Simulation summary

LAK on r²SCAN geometries run on amorphous oxide of In and Ga in the atomic ratio 3:1, O atom (bonded to 2 In and 1 Ga; 3.73 Å from the defect) at an O vacancy (charge 0; the missing O was bonded to 4 In; nearest metals In at 1.8 Å, In at 2.0 Å, In at 2.4 Å, In at 2.6 Å and In at 3.3 Å) (remark: such values missed their lab check; a learned potential made the glass; it may ionize in a larger cell) finished: quadrupole coupling C_Q of ¹⁷O = 4.91 MHz
r2SCAN run on H_i in a-In-Ti-O (In:Ti = 5:1) (remark: a learned potential made the glass; not checked against measurements; in r2SCAN it would probably ionise first at some sites) finished: standard deviation over sites of the lowest single-hop barrier (charge -1, H moves among the metals) = 0.37 eV
r2SCAN run on Ru2Al3 (space group I4/mmm), Mo-for-Ru substitution finished: Bader charge of Mo = -1.05 e, magnetic moment of Mo = 0 μB, relaxation volume = 5.6 Å³, shortest Mo-Ru distance = 2.44 Å, shortest Mo-Al distance = 2.65 Å
PBEsol on HSE06 geometries run on monoclinic HfO2 (space group P21/c), Ta-for-Hf substitution adjacent to a Sc-for-Hf substitution, charge +1, spin 1/2, about C1 symmetry, nucleus: Sc with 7 O at 2.05 to 2.31 Å, part of the defect, 2.19 Å from the atom with the most spin (remark: not checked against measurements) finished: quadrupole coupling eQVzz/h of ⁴⁵Sc = -11.7 MHz